When S3 Se3 Ti1 Zr2 in No. 146 is calculated with LDA, the volume is 21 Å3/atom.

When Ge1 Se1 Sn1 Te1 in No. 6 is calculated with MS1, the formation energy is -0.2 eV per atom.

We ran r²SCAN+SOC on Si2 Ti1 Zr1 in No. 38 and found that its volume is 16 Å3/atom.

We ran SevenNet-l3i5 (machine-learned potential) on Br2 I1 K1 in No. 166 (remark: without LO-TO splitting) and found that its top zone-centre optical mode is 156 cm⁻¹.

We ran r2SCAN on TiAl3-type Pd3In in I4/mmm (+2% biaxial strain in the (110) plane) (remark: without LO-TO splitting) and found that its top zone-centre optical mode is 188 cm⁻¹.

When Hf1 Li1 N1 O1 in No. 59 is calculated with BLYP, the volume is 11 Å3/atom.

When Au1 Ni3 Sn2 in No. 191 (with the lattice vectors of Ni₃InSn₂) is calculated with r2SCAN, the average DOS within approximately ±0.2 eV of the Fermi level is 0.569 states/eV per atom, the max. atomic spin moment ms is 0.000 μ_B, the Drude plasma energy ħω_p averaged over directions is 4.580 eV, the intraband plasma energy for polarisation parallel to the basal plane is 3.502 eV, the intraband plasma energy for polarisation parallel to the c axis is 6.196 eV and the orientation-averaged ρλ product is 15.37 10⁻¹⁶ Ω m².

When Al1 Ga1 In2 O6 in No. 187 is calculated with r²SCAN+rVV10 (remark: doubtful: it includes the strain energy of another functional's geometry), the formation energy is -2.4 eV per atom.

When ilmenite-type MnNiO₃ is calculated with CHGNet 0.3.0 (machine-learned potential) (remark: without LO-TO splitting), the top zone-centre optical mode is 506 cm⁻¹.

We ran PBEsol on Ba4AsP in P4/mmm and found that its formation energy is -0.9 eV per atom.

We ran optB86b-vdW on As6 Ge3 Mg1 Zn2 in No. 5 and found that its average DOS within approximately ±0.4 eV of the Fermi level is 0.131 states/eV per atom.

We ran PET-MAD-S 1.6 (machine-learned potential) on ZrTiMo2Si2 in P4mm and found that its volume is 16 Å3/atom.